HSE06 at r2SCAN's lattice gives the C–Ti complex (C_O–Ti_Zr) in m-ZrO2 (charge -2, at a 4-fold site of O, C1 symmetry, local vibrational mode: the only one, mainly a stretch of Ti-C) (remark: its lab check passed, but had no case like this; the structure may be metastable in r2SCAN) a harmonic wavenumber of 896 cm^-1.

GGA-PBEsol gives the band of the Ge-H stretch of GeH bonded to three Si (one mode per cell) at the reacting site before the step H* + H* → H2(g) (at two bonded surface atoms (Si-H and Ge-H)) on H-covered Si(110) surface (lateral cell size 1.3 nm²) a harmonic wavenumber of 2005 cm^-1.

r2SCAN+rVV10 gives a gain peak (mostly the O-H stretch of hydrogen-bonded OH bonded to Si; the lower in wavenumber of 2 such) in the infrared difference spectrum (after less before, reacting groups only, field normal to the surface, 20 cm-1 line width) of the step O-H* + Mo(NtBu)2(NMe2)2 → O-Mo(NtBu)2(NMe2)* + HNMe2 on α-cristobalite SiO2(101) with 4.9 single silanols per nm² (1.6 nm² cell) (remark: such values missed their lab check in r2SCAN+rVV10; the product may have lower forms) a harmonic wavenumber of 3055 cm^-1.

RPBE at r2SCAN's lattice gives C on Si's site next to interstitial H in beta-Si3N4 in P63/m (charge +1, C1 symmetry, local vibrational mode: the highest of 5, mainly a stretch of N-H) a harmonic wavenumber of 3481 cm^-1.

ωB97X-D3(BJ) gives gaseous InBr3⁻ (doublet, anion of: indium tribromide) a harmonic vibrational frequency of mode 1 of 6 (ascending order) of 53 cm^-1, a harmonic vibrational frequency of mode 2 of 6 (ascending order) of 54 cm^-1, a harmonic vibrational frequency of mode 3 of 6 (ascending order) of 75 cm^-1, a harmonic vibrational frequency of mode 4 of 6 (ascending order) of 198 cm^-1, a harmonic vibrational frequency of mode 5 of 6 (ascending order) of 218 cm^-1 and a harmonic vibrational frequency of mode 6 of 6 (ascending order) of 218 cm^-1.

HSE06 at r2SCAN's lattice predicts that interstitial H next to interstitial O in zinc-blende SiGe in F-43m (an ordered alloy, charge -1, Cs symmetry, local vibrational mode: the 3rd highest of 8, shared by the defect's O and H) has a harmonic vibrational frequency (64-site supercell, single k-point) of 906 cm^-1.

rev-vdW-DF2 predicts that the band of the skeletal bend at C bonded to two C and N (mixed with the skeletal bend at CH bonded to two C and Ru; the 2nd highest in wavenumber of 3 such; one mode per cell) at the reacting site after the step aniline → NHPh* + H* (aniline dissociates at a bond to H) on clean Ru(0001) (lateral cell size 1.0 nm²) (remark: such values missed their lab check in r2SCAN+rVV10; the product may have lower forms) has a harmonic wavenumber of 491 cm^-1.

r²SCAN gives a C atom occupying an O lattice site in corundum (Al2O3) (charge -1, C2 symmetry, local vibrational mode: the highest of 2) (remark: its lab check passed, but had no case like this) a harmonic wavenumber of 983 cm^-1 and an ω_harm (¹²C → ¹³C at the defect's C) of 954 cm^-1.